First-principles data

r²SCAN+rVV10 predicts that Be₅Te₄Se (space group Imm2, #44) has a net spin moment of 0.00 μB/atom.

Boltzmann equation in r²SCAN predicts that α-lanthanum metaborate (temperature: 300) has a Tr(κ_L)/3 at 300 K from DFT (r2SCAN) and the Boltzmann transport equation of 5.68 W/mK, a κ_lat along the lowest-conductivity axis (T = 300 K, r²SCAN) of 3.40 W/mK, a κ_ph anisotropy (most conductive over least conductive direction) at T = 300 K in r2SCAN of 3, an average frequency-normalised phonon broadening at 300 K at the r2SCAN level of 1.7 % and a wave-like tunneling fraction of the lattice thermal conductivity at 300 K from the Boltzmann transport equation with r2SCAN of 7.53 %.

perturbation theory (r²SCAN) gives Sr₂GeI₂ (space group P2₁/m, #11) (temperature: 600, bands: hse06, carriers: electrons, doping: 19) an ε_inf specified in the AMSET settings of 6.4.

r²SCAN gives Hf3Si (space group P42/n) a volumetric mass density of 11.82 g cm⁻³, a decomposition energy ΔE_d (compound minus competing phases) of 39 meV/atom, a cohesive energy of the solid of 6.49 eV atom⁻¹ and a total DOS at the Fermi energy of 0.78 per eV per atom.